First-principles data

compound; symmetry; system; method; calculated offset of the lowest direct gap above the band gap Eg in a free-standing single layer [eV]; ionisation energy of a free-standing layer [eV]; vacuum level difference across the freestanding monolayer [eV]; calculated band gap shift of the free-standing single layer relative to the bulk [eV]; total magnetic moment per area of an isolated single layer [μB per nm²]
Na2Hf(OH)6; R-3; orbitals: H Hf Na O; r²SCAN+rVV10; 0.00; 5.89; 0.00; -0.38; 0
rhombohedral thallium bismuth selenide (TlBiSe2); R-3m; -; r²SCAN+rVV10; 0.32; 5.38; 1.61; 0.79; 0
rhombohedral CsRbO; R-3m; -; vdW-DF3-opt2; 0.36; 2.06; 0.36; -0.69; 0
tetragonal bismuth oxide bromide; P4/nmm; -; rev-vdW-DF2; 0.41; 7.46; 0.00; 0.29; 0
tetragonal Mg(HF2)2; P4/nbm; -; r²SCAN+rVV10; 0.06; 10.16; 0.00; 0.44; 0
tetragonal indium(I) chloride (InCl); P4/nmm; -; r²SCAN+rVV10; 0.03; 5.56; 0.00; 1.48; 0
2H-tungsten ditelluride; -; -; r²SCAN+rVV10; 0.00; 4.88; 0.00; 0.21; 0
monoclinic tin(II) monofluorophosphate (SnPO3F); Cc; -; r²SCAN+rVV10; 0.00; 6.93; 0.00; 0.44; 0